Relaxed structures from a DFT study of Na on Cd's site at the Cd core of the 30° Shockley partial in CdTe (F-43m)

They can include metastable forms and reference structures, such as a clean host or a free molecule. Learned potentials proposed many of the starting structures, and made any amorphous part.

The defect in the dipole's cell (Cd287NaTe288, charge -1), relaxed in r2SCAN:
576
Lattice="24.8616 -22.7179 1.0841 23.4425 22.7179 -1.3517 0 0 18.5481" pbc="T T T"
Cd 33.179 11.869 -0.669
Te 30.518 10.884 -0.551
Cd 17.081 11.764 -0.551
Te 17.115 14.622 -0.551
Te 19.811 7.058 -0.485
Cd 30.548 8.056 -0.518
Te 22.475 10.847 -0.486
Cd 25.152 11.803 -0.487
Te 25.169 14.643 -0.466
Cd 19.804 15.566 -0.474
Cd 27.847 15.613 -0.508
Te 27.887 7.087 -0.448
Cd 22.487 8.002 -0.442
Te 19.866 18.414 -0.393
Te 27.893 18.446 -0.426
Cd 22.56 19.376 -0.378
Cd 27.963 4.253 -0.338
Te 30.847 -0.524 -0.108
Cd 17.449 0.375 -0.051
Cd 25.517 0.47 -0.129
Te 20.356 -4.252 0.129
Te 28.415 -4.269 0.071
Cd 31.1 -3.365 0.127
Cd 23.015 -3.312 0.064
Cd 33.443 0.469 0.133
Te 33.92 -8.028 0.243
Te 36.643 -4.171 0.244
Na 36.837 0.727 0.224
Te 17.765 -8.039 0.343
Cd 36.598 -7.039 0.333
Cd 15.044 -3.248 0.344
Cd 12.417 -7.079 0.611
Cd 39.39 -3.276 0.589
Te 9.736 -8.033 0.727
Te 12.399 -4.282 0.687
Cd 7.133 -3.281 0.845
Te 39.504 -0.469 0.841
Te 47.583 -0.498 0.848
Cd 44.926 0.456 0.909
Te 7.232 -0.448 0.962
Cd 4.596 0.502 1.082
Te 4.87 3.336 1.321
Cd 7.592 4.256 1.334
Cd 39.844 4.365 1.314
Te 7.653 7.109 1.441
Te 39.928 7.176 1.4
Te 13.118 3.18 1.618
Cd 10.37 7.984 1.555
Cd 34.544 8.13 1.627
Te 34.529 10.943 1.64
Cd 13.065 11.801 1.643
Te 37.267 3.332 1.655
Te 15.76 7.038 1.738
Cd 15.776 4.17 1.788
Te 31.904 7.106 1.789
Cd 18.439 7.978 1.826
Te 18.439 10.835 1.775
Te 26.503 10.865 1.83
Cd 21.12 11.78 1.829
Cd 29.175 11.831 1.773
Te 21.149 14.628 1.843
Te 29.179 14.662 1.803
Te 21.267 3.301 1.944
Cd 31.962 4.275 1.885
Te 23.859 7.079 1.882
Cd 26.53 8.028 1.869
Cd 23.832 15.585 1.856
Te 23.89 18.427 1.933
Cd 26.575 19.403 1.901
Cd 13.596 0.307 1.99
Te 29.318 3.292 1.982
Cd 23.933 4.239 1.981
Te 26.856 -0.494 2.204
Cd 21.511 0.472 2.182
Cd 29.504 0.464 2.198
Te 18.873 -0.486 2.263
Te 35.008 -0.411 2.328
Cd 24.388 -18.449 2.433
Te 24.378 -4.258 2.387
Te 32.488 -4.276 2.449
Cd 27.048 -3.328 2.381
Te 21.711 -19.428 2.502
Te 24.469 -15.611 2.523
Cd 27.154 -14.66 2.498
Te 27.174 -11.817 2.524
Cd 29.861 -10.887 2.541
Te 21.78 -8.03 2.543
Te 29.848 -8.039 2.499
Cd 24.452 -7.092 2.486
Cd 19.008 -3.31 2.455
Cd 35.135 -3.226 2.47
Cd 19.166 -14.626 2.615
Te 35.243 -11.865 2.624
Cd 21.818 -10.859 2.566
Cd 32.539 -7.127 2.554
Te 16.371 -4.289 2.627
Te 19.145 -11.804 2.662
Te 37.937 -8.047 2.658
Cd 16.42 -7.099 2.671
Cd 13.773 -10.857 2.844
Cd 40.633 -7.141 2.846
Te 13.754 -8.044 2.91
Te 40.69 -4.287 2.917
Cd 11.123 -3.28 3.033
Cd 43.388 -3.341 3.007
Cd 8.411 -7.078 3.055
Te 8.439 -4.258 3.144
Cd 40.874 0.51 3.114
Te 43.534 -0.495 3.198
Te 11.188 -0.475 3.328
Cd 8.579 0.536 3.262
Te 3.263 -0.473 3.393
Cd 0.613 0.481 3.442
Te 41.17 3.31 3.593
Te 8.948 3.346 3.66
Cd 38.576 8.105 3.724
Cd 11.718 4.18 3.866
Cd 35.895 4.387 3.856
Te 11.699 7.048 3.898
Te 35.895 7.198 3.929
Te 14.403 10.834 3.977
Cd 33.181 11.87 3.97
Cd 14.395 7.96 4.052
Cd 30.552 8.053 4.107
Te 30.52 10.883 4.085
Cd 17.087 11.771 4.089
Cd 25.154 11.805 4.15
Te 17.118 14.628 4.084
Cd 27.849 15.614 4.128
Te 17.212 3.282 4.151
Te 33.298 3.32 4.214
Te 19.816 7.07 4.158
Te 27.89 7.086 4.187
Cd 22.493 8.008 4.197
Te 22.477 10.852 4.151
Te 25.171 14.644 4.17
Cd 19.806 15.569 4.16
Te 19.872 18.418 4.233
Te 27.895 18.448 4.208
Te 25.307 3.299 4.311
Cd 19.882 4.222 4.252
Cd 27.965 4.252 4.29
Cd 22.565 19.379 4.258
Te 14.906 -0.505 4.5
Te 22.871 -0.481 4.512
Te 30.833 -0.509 4.538
Cd 25.52 0.47 4.517
Cd 33.451 0.487 4.479
Cd 17.526 0.471 4.585
Te 25.708 -19.402 4.746
Cd 28.404 -18.443 4.728
Te 28.415 -4.266 4.711
Cd 23.023 -3.312 4.703
Cd 31.098 -3.344 4.742
Cd 20.399 -18.45 4.821
Te 28.489 -15.598 4.814
Cd 23.142 -14.655 4.846
Cd 31.189 -14.671 4.848
Cd 25.829 -10.876 4.841
Te 25.803 -8.036 4.808
Cd 28.482 -7.108 4.809
Te 20.368 -4.262 4.773
Te 36.595 -4.192 4.818
Te 20.467 -15.615 4.924
Te 23.15 -11.818 4.881
Te 31.213 -11.818 4.863
Cd 33.914 -10.912 4.944
Te 33.916 -8.047 4.881
Cd 20.431 -7.088 4.866
Cd 15.028 -3.284 4.945
Cd 17.798 -10.866 4.989
Te 17.769 -8.048 4.984
Cd 36.593 -7.062 4.955
Te 15.12 -11.795 5.15
Cd 12.42 -7.089 5.247
Cd 39.301 -3.364 5.221
Te 12.396 -4.283 5.346
Te 9.736 -8.031 5.367
Cd 7.137 -3.286 5.473
Te 39.586 -0.495 5.509
Te 47.565 -0.494 5.479
Cd 44.908 0.467 5.51
Te 7.249 -0.451 5.586
Cd 4.61 0.503 5.715
Cd 12.496 0.302 5.828
Cd 39.932 4.349 5.922
Te 4.881 3.336 5.957
Cd 7.609 4.251 5.992
Te 39.92 7.162 6.03
Cd 37.202 0.752 6.104
Te 7.659 7.105 6.087
Te 13.034 3.17 6.185
Te 37.228 3.51 6.238
Cd 10.38 7.965 6.238
Cd 34.543 8.119 6.252
Te 34.532 10.934 6.277
Cd 13.061 11.806 6.281
Cd 15.744 4.077 6.445
Te 15.737 6.975 6.379
Te 31.899 7.117 6.432
Te 18.431 10.815 6.411
Cd 29.175 11.828 6.408
Te 29.177 14.658 6.439
Cd 31.951 4.292 6.505
Te 23.864 7.08 6.519
Cd 18.407 7.952 6.465
Cd 26.534 8.028 6.504
Te 26.503 10.864 6.467
Cd 21.111 11.77 6.466
Te 21.147 14.621 6.476
Cd 23.829 15.582 6.491
Cd 26.58 19.401 6.537
Te 21.276 3.3 6.587
Te 29.315 3.299 6.622
Cd 23.941 4.241 6.621
Te 23.893 18.425 6.568
Cd 21.522 0.47 6.819
Cd 29.516 0.474 6.849
Te 18.884 -0.479 6.896
Te 26.867 -0.488 6.851
Te 34.853 -0.49 6.853
Te 24.381 -4.256 7.029
Cd 27.051 -3.323 7.019
Te 21.704 -19.422 7.134
Cd 24.385 -18.447 7.067
Cd 27.152 -14.657 7.133
Te 29.851 -8.033 7.133
Cd 24.452 -7.091 7.125
Te 32.496 -4.258 7.079
Cd 18.993 -3.308 7.076
Cd 35.192 -3.345 7.111
Te 24.467 -15.609 7.158
Cd 19.16 -14.63 7.248
Te 27.175 -11.813 7.159
Cd 21.817 -10.86 7.204
Cd 29.862 -10.881 7.175
Te 21.781 -8.031 7.185
Cd 32.539 -7.114 7.182
Te 35.246 -11.878 7.274
Te 19.143 -11.808 7.301
Te 37.936 -8.041 7.291
Cd 16.42 -7.084 7.3
Te 16.358 -4.278 7.259
Cd 13.772 -10.853 7.479
Cd 40.635 -7.142 7.48
Te 40.684 -4.279 7.54
Te 13.756 -8.042 7.55
Cd 43.398 -3.359 7.636
Cd 8.406 -7.079 7.696
Cd 11.084 -3.221 7.663
Te 8.424 -4.263 7.783
Te 43.582 -0.511 7.838
Cd 40.963 0.516 7.824
Cd 8.646 0.429 7.9
Te 3.265 -0.473 8.02
Cd 0.613 0.482 8.064
Te 11.234 -0.489 8.155
Te 41.17 3.318 8.244
Te 8.931 3.283 8.309
Cd 38.59 8.108 8.36
Cd 11.703 4.038 8.524
Cd 35.869 4.402 8.58
Te 11.708 6.954 8.551
Te 35.903 7.204 8.566
Te 14.397 10.824 8.608
Cd 33.182 11.867 8.604
Cd 14.377 7.949 8.675
Te 30.518 10.887 8.725
Cd 17.082 11.763 8.72
Te 17.116 14.624 8.716
Te 17.2 3.231 8.795
Te 33.289 3.323 8.848
Te 19.812 7.058 8.788
Te 27.887 7.09 8.829
Cd 22.487 8.002 8.829
Cd 30.546 8.06 8.751
Te 22.475 10.847 8.785
Cd 25.152 11.803 8.785
Te 25.169 14.643 8.806
Cd 19.808 15.561 8.794
Cd 27.848 15.612 8.764
Te 27.894 18.446 8.847
Cd 19.853 4.206 8.88
Cd 27.964 4.257 8.932
Te 19.873 18.411 8.867
Cd 22.568 19.376 8.891
Te 14.865 -0.557 8.966
Te 25.309 3.3 8.953
Te 22.871 -0.478 9.157
Te 30.893 -0.502 9.171
Cd 17.448 0.375 9.224
Cd 25.523 0.47 9.161
Cd 33.513 0.519 9.176
Te 28.427 -4.259 9.347
Cd 23.017 -3.311 9.34
Te 25.707 -19.401 9.379
Cd 28.403 -18.443 9.358
Te 28.484 -15.597 9.449
Te 25.81 -8.032 9.445
Cd 28.489 -7.103 9.446
Te 20.358 -4.252 9.405
Cd 31.109 -3.344 9.385
Cd 20.412 -18.442 9.459
Cd 23.145 -14.653 9.482
Cd 31.18 -14.663 9.481
Te 23.153 -11.817 9.518
Te 31.211 -11.811 9.498
Cd 25.832 -10.872 9.479
Te 33.912 -8.031 9.515
Cd 20.427 -7.078 9.503
Te 36.611 -4.197 9.481
Te 20.466 -15.611 9.56
Cd 17.799 -10.859 9.625
Cd 33.908 -10.894 9.574
Te 17.766 -8.04 9.617
Cd 36.598 -7.079 9.599
Cd 15.044 -3.249 9.618
Te 15.121 -11.795 9.785
Cd 12.417 -7.08 9.886
Cd 39.326 -3.381 9.867
Te 9.737 -8.036 10.003
Te 12.399 -4.283 9.962
Cd 7.133 -3.281 10.118
Te 47.588 -0.496 10.114
Te 39.599 -0.504 10.157
Te 7.233 -0.448 10.234
Cd 44.939 0.472 10.158
Cd 4.598 0.504 10.349
Te 4.87 3.337 10.593
Cd 7.593 4.257 10.608
Cd 39.948 4.37 10.585
Te 7.654 7.111 10.715
Te 39.925 7.176 10.674
Cd 37.25 0.761 10.839
Cd 10.371 7.986 10.829
Te 13.118 3.18 10.892
Te 37.245 3.517 10.913
Cd 34.544 8.122 10.893
Te 34.532 10.935 10.914
Cd 13.066 11.798 10.919
Te 15.759 7.039 11.012
Te 18.439 10.834 11.046
Cd 29.173 11.832 11.048
Cd 15.775 4.172 11.062
Te 31.902 7.115 11.068
Cd 18.439 7.977 11.098
Cd 26.526 8.032 11.143
Te 26.501 10.868 11.105
Cd 21.121 11.778 11.101
Te 21.15 14.626 11.113
Te 29.178 14.663 11.078
Cd 23.833 15.585 11.128
Te 21.267 3.303 11.218
Cd 31.949 4.292 11.16
Te 23.857 7.082 11.157
Te 23.892 18.426 11.204
Cd 26.577 19.403 11.173
Cd 13.594 0.307 11.263
Te 29.318 3.295 11.26
Cd 23.933 4.242 11.256
Te 18.872 -0.486 11.538
Te 26.893 -0.484 11.484
Te 34.888 -0.482 11.534
Cd 21.509 0.474 11.458
Cd 29.549 0.47 11.478
Cd 24.391 -18.444 11.704
Te 24.388 -4.252 11.662
Te 32.5 -4.257 11.723
Cd 19.007 -3.31 11.729
Cd 27.059 -3.32 11.656
Te 21.707 -19.417 11.772
Te 24.468 -15.606 11.796
Cd 27.155 -14.655 11.772
Te 27.177 -11.811 11.798
Cd 21.821 -10.857 11.84
Cd 29.864 -10.879 11.815
Te 21.785 -8.027 11.817
Te 29.854 -8.029 11.773
Cd 24.457 -7.087 11.761
Cd 32.544 -7.118 11.829
Cd 35.193 -3.356 11.774
Cd 19.17 -14.623 11.888
Te 35.243 -11.863 11.899
Te 19.145 -11.802 11.936
Te 37.939 -8.046 11.935
Cd 16.42 -7.101 11.945
Te 16.371 -4.29 11.902
Cd 13.774 -10.861 12.118
Cd 40.641 -7.154 12.119
Te 13.754 -8.048 12.185
Te 40.697 -4.291 12.182
Cd 8.409 -7.077 12.328
Cd 43.411 -3.367 12.277
Cd 11.122 -3.279 12.307
Te 8.437 -4.257 12.418
Te 43.608 -0.518 12.471
Cd 8.576 0.536 12.536
Cd 40.996 0.512 12.477
Te 11.186 -0.474 12.601
Te 3.271 -0.473 12.662
Cd 0.625 0.485 12.705
Te 8.947 3.346 12.934
Te 41.178 3.315 12.891
Cd 38.597 8.107 13.017
Cd 11.718 4.18 13.14
Te 11.699 7.048 13.172
Te 35.905 7.214 13.207
Cd 33.18 11.871 13.24
Cd 35.875 4.417 13.269
Cd 14.395 7.96 13.327
Te 14.401 10.835 13.253
Te 17.211 3.283 13.424
Te 19.814 7.071 13.431
Cd 30.546 8.055 13.392
Te 22.475 10.854 13.425
Te 30.519 10.883 13.361
Cd 17.088 11.765 13.362
Cd 25.152 11.807 13.425
Te 17.12 14.623 13.357
Te 25.168 14.646 13.445
Cd 19.811 15.559 13.435
Cd 27.847 15.616 13.403
Te 33.294 3.331 13.497
Cd 19.88 4.224 13.525
Te 27.886 7.09 13.462
Cd 22.49 8.01 13.471
Te 19.879 18.407 13.509
Te 27.893 18.449 13.483
Cd 22.57 19.375 13.531
Te 25.31 3.301 13.585
Cd 27.966 4.258 13.57
Te 14.903 -0.506 13.773
Te 22.877 -0.479 13.783
Te 30.91 -0.5 13.815
Cd 25.527 0.472 13.784
Cd 17.523 0.472 13.859
Cd 33.522 0.537 13.865
Te 25.708 -19.398 14.018
Cd 28.404 -18.44 14.001
Te 20.37 -4.261 14.046
Te 28.434 -4.254 13.985
Cd 23.025 -3.31 13.975
Cd 31.118 -3.344 14.038
Cd 20.418 -18.438 14.104
Te 28.49 -15.595 14.087
Cd 23.146 -14.65 14.122
Cd 31.19 -14.668 14.122
Te 31.214 -11.814 14.137
Cd 25.833 -10.869 14.116
Te 25.811 -8.029 14.082
Cd 20.433 -7.087 14.14
Cd 28.491 -7.099 14.086
Te 36.613 -4.197 14.133
Te 20.466 -15.607 14.201
Te 23.153 -11.814 14.156
Cd 33.915 -10.908 14.219
Te 33.916 -8.04 14.157
Cd 36.599 -7.08 14.242
Cd 15.027 -3.285 14.218
Cd 17.802 -10.865 14.266
Te 17.771 -8.047 14.258
Te 15.123 -11.796 14.425
Cd 12.419 -7.089 14.52
Cd 39.332 -3.38 14.503
Te 9.735 -8.031 14.639
Te 12.394 -4.283 14.62
Cd 7.135 -3.285 14.748
Te 47.601 -0.498 14.749
Te 39.636 -0.514 14.79
Cd 44.959 0.481 14.792
Te 7.247 -0.451 14.86
Cd 4.609 0.504 14.991
Cd 12.493 0.302 15.101
Te 4.88 3.337 15.23
Cd 37.257 0.753 15.298
Cd 7.608 4.251 15.266
Cd 39.94 4.332 15.251
Te 39.923 7.15 15.319
Te 7.659 7.106 15.36
Te 13.033 3.169 15.458
Cd 10.38 7.965 15.512
Cd 34.53 8.128 15.53
Te 34.53 10.941 15.549
Te 37.231 3.502 15.589
Cd 13.06 11.807 15.56
Cd 15.743 4.077 15.719
Te 15.736 6.974 15.653
Te 31.898 7.105 15.707
Cd 18.406 7.952 15.74
Te 18.43 10.815 15.687
Te 26.501 10.866 15.741
Cd 21.11 11.77 15.743
Cd 29.173 11.83 15.684
Te 29.175 14.659 15.713
Cd 31.965 4.278 15.835
Te 23.861 7.081 15.793
Cd 26.531 8.03 15.782
Te 21.145 14.621 15.757
Cd 23.828 15.583 15.768
Te 23.89 18.425 15.846
Cd 26.577 19.401 15.813
Te 21.274 3.301 15.859
Te 29.32 3.302 15.896
Cd 23.938 4.242 15.893
Te 26.878 -0.487 16.114
Cd 21.519 0.471 16.087
Cd 29.527 0.48 16.1
Te 18.882 -0.479 16.168
Te 34.92 -0.451 16.225
Cd 24.39 -18.443 16.343
Te 24.383 -4.255 16.301
Cd 18.992 -3.308 16.348
Cd 27.053 -3.322 16.291
Te 21.708 -19.411 16.416
Te 24.471 -15.604 16.432
Cd 27.157 -14.652 16.407
Te 27.179 -11.809 16.433
Te 29.86 -8.025 16.408
Cd 24.453 -7.09 16.398
Te 32.52 -4.243 16.367
Cd 35.223 -3.337 16.447
Cd 19.161 -14.633 16.534
Te 35.245 -11.877 16.547
Cd 21.818 -10.861 16.48
Cd 29.866 -10.874 16.45
Te 21.782 -8.031 16.459
Cd 32.549 -7.103 16.465
Te 16.357 -4.277 16.532
Te 19.144 -11.81 16.577
Te 37.935 -8.04 16.58
Cd 16.42 -7.084 16.574
Cd 13.772 -10.852 16.754
Te 13.755 -8.041 16.822
Cd 40.638 -7.152 16.757
Te 40.697 -4.297 16.818
Cd 43.402 -3.364 16.914
Cd 11.082 -3.22 16.937
Cd 8.405 -7.079 16.969
Te 8.422 -4.262 17.057
Te 43.639 -0.522 17.092
Cd 8.644 0.428 17.176
Cd 41.011 0.448 17.222
Te 3.269 -0.474 17.298
Te 11.233 -0.489 17.429
Cd 0.617 0.482 17.353
Te 8.93 3.283 17.583
Te 41.176 3.292 17.551
Cd 38.588 8.112 17.65
Cd 11.702 4.037 17.798
Te 11.708 6.953 17.825
Te 35.895 7.225 17.836
Cd 14.377 7.948 17.95
Te 14.397 10.822 17.884
Cd 35.91 4.44 18.047
Te 17.2 3.231 18.069
Te 33.318 3.283 18.139
Te 14.865 -0.556 18.24
Te 25.307 3.299 18.223
Cd 19.853 4.206 18.154
Te 22.866 -0.48 18.423
Cd 28.404 -18.443 18.633
Te 25.708 -19.401 18.655
Cd 20.394 -18.449 18.75
Te 28.486 -15.597 18.723
Te 25.806 -8.037 18.719
Cd 28.486 -7.111 18.722
Te 20.471 -15.615 18.839
Cd 23.147 -14.656 18.759
Cd 31.182 -14.662 18.755
Te 23.153 -11.819 18.793
Te 31.213 -11.81 18.772
Cd 25.831 -10.876 18.753
Cd 33.911 -10.89 18.848
Cd 20.427 -7.077 18.777
Cd 17.8 -10.858 18.901
Te 15.121 -11.789 19.058
